formula, space group, case, method, remark, result
CaBiSbO₆, "P3̄1c, no. 163", at T = 600 K, r2SCAN, -, "κL,a 4.4 W/m-K; lattice thermal conductivity along the b axis 4.4 W/m-K; lattice thermal conductivity along [001] 1.9 W/m-K"
Li2BeSiTe4, I-4, at 300 K, r²SCAN+rVV10, -, cubic anharmonicity of the forces at classical thermal amplitudes as a percentage of the harmonic term 21; four-phonon scattering as a percentage of all scattering of heat-carrying phonons 11; off-diagonal contribution to lattice thermal conductivity in percent 1
Te, C2/m, -, r²SCAN+rVV10, -, relative change in cell parameter a (%) for a relative volume change of 1% 0.57; percent change in lattice parameter b per 1% change in volume 0.41; percentage change in lattice constant c for a volume change of 1% 0.01
reidite-type hafnium silicate, -, -, r2SCAN, -, highest polar longitudinal optical phonon frequency 1025 1/cm
potassium thallium chloride (KTlCl₄), "I4₁/a, no. 88", -, r²SCAN+rVV10, -, specific heat capacity at constant volume cV (T = 298 K) 0.371 J g⁻¹ K⁻¹
eta-W₄Ni₂C, -, -, r2SCAN, without LO-TO splitting, highest Γ-point phonon frequency 704 1/cm
NaUO₂(BO₃), "Pbcm, no. 57", -, r2SCAN, -, formation enthalpy -2.9 eV per atom
LaY2ScS6, R3, -, r²SCAN+rVV10, -, ferroelectric switching barrier (upper bound) 184 meV atom⁻¹; upper bound on the polar well depth 184 meV atom⁻¹; upper limit on the intrinsic ferroelectric switching field Esw 33.8 MV/cm; energy of the nonpolar reference structure relative to the polar phase 184 meV atom⁻¹
Sc3Te2S2, C2/m, at 600 K, r2SCAN, -, frequency ω at which the normalized cumulative κL reaches 50% 55 1/cm; frequency ω at which the normalized cumulative κL reaches 90% 115 1/cm
rubidium potassium silver fluoride (RbKAgF₆), "Cm, no. 8", -, r2SCAN, -, vibrational free energy F_vib at T = 50 K 39 meV atom⁻¹; vibrational free energy F_vib at T = 100 K 35 meV atom⁻¹; vibrational free energy F_vib at T = 200 K 17 meV atom⁻¹; vibrational free energy F_vib at T = 298 K -12 meV atom⁻¹; vibrational free energy F_vib at T = 600 K -140 meV atom⁻¹; vibrational free energy F_vib at T = 1000 K -368 meV atom⁻¹
Ag₂ZnSnTe₃S, "Cm, no. 8", -, r²SCAN+rVV10, -, phonon band centre 123 1/cm; first-moment Debye temperature 235 K; largest frequency gap in the phonon band structure 45 1/cm; zero-point energy 22.8 meV atom⁻¹; specific heat capacity at constant volume cV (T = 298 K) 0.236 J g⁻¹ K⁻¹
TbNi2Ge2, I4/mmm, -, r2SCAN, -, average Tb vibrational frequency ωav 98 1/cm; average Ni vibrational frequency ωav 171 1/cm; average Ge vibrational frequency ωav 185 1/cm